DFT results

| Crystal | Space group | Theory | Remark | Calculated band gap [eV] |
|---|---|---|---|---|
| monoclinic Mo<sub>2</sub>S<sub>3</sub> | P2<sub>1</sub>/m | HSE06 | - | 0.00 |
| trigonal ordered Ba<sub>0.5</sub>Ca<sub>0.5</sub>ZnSn | P-3m1 | HSE06 | - | 0.00 |
| rhombohedral Rb<sub>3</sub>Dy<sub>3</sub>PaS<sub>8</sub> | R-3m | r2SCAN+rVV10 | 4f levels left out | 0.55 |
| Tl3Ge2Br7 | I4/mmm | HSE06 | - | 1.30 |
| NaTl3Be2Cl8 | P-3m1 | HSE06 | - | 5.29 |
| Co3Mn3Sn2O16 | Cm | r2SCAN+U | - | 1.56 |
| orthorhombic AlSiAs<sub>3</sub> | Pnma | HSE06 | - | 0.45 |
| rhombohedral Mg<sub>2</sub>GaCr<sub>3</sub>S<sub>8</sub> | R-3m | r²SCAN | - | 1.84 |
| SrCuAsSe3 | P21/m | r²SCAN | - | 0.08 |
| Cs2Ag2UTe4 | C2/m | HSE06 | - | 1.17 |
| half-Heusler NbIrGe | F-43m | r²SCAN | - | 0.85 |
| monoclinic C<sub>4</sub>H<sub>8</sub>CdO<sub>6</sub> | P2<sub>1</sub>/c | r2SCAN+rVV10 | - | 5.05 |
| Bi3Se2S2Cl | C2/m | HSE06 | - | 0.87 |
| trigonal TlScSnCl<sub>6</sub> | P312 | HSE06 | - | 4.00 |
| orthorhombic C<sub>3</sub>H<sub>10</sub>Mn<sub>2</sub>N<sub>2</sub>Se<sub>2</sub> | Cmc2<sub>1</sub> | HSE06 | - | 3.98 |
| Ca5Al6O14 | Cmc21 | GW (G₀W₀@r2SCAN) | - | 7.20 |
| orthorhombic K<sub>2</sub>HfSeS<sub>2</sub> | Cmcm | HSE06 | - | 2.38 |
| monoclinic Ba<sub>3</sub>Ga<sub>2</sub>Sb<sub>4</sub> | C2/c | HSE06 | - | 0.79 |
| orthorhombic ordered SbTe<sub>0.5</sub>Se<sub>2.5</sub> | Cmcm | HSE06 | - | 0.00 |
| tetragonal SrMnRuGe<sub>2</sub> | I-4m2 | r²SCAN | - | 0.00 |
| rhombohedral Ce<sub>5</sub>Nd<sub>3</sub>N<sub>8</sub> | R-3m | HSE06 | 4f levels left out | 0.00 |
| monoclinic Na<sub>2</sub>FeRhO<sub>4</sub> | P2/m | HSE06 | - | 2.33 |
| orthorhombic Sc<sub>3</sub>TiN<sub>4</sub> | Cmmm | r²SCAN | - | 0.00 |
| monoclinic Mg(VO)<sub>2</sub>(PO<sub>4</sub>)<sub>2</sub> | C2/m | HSE06 | - | 3.73 |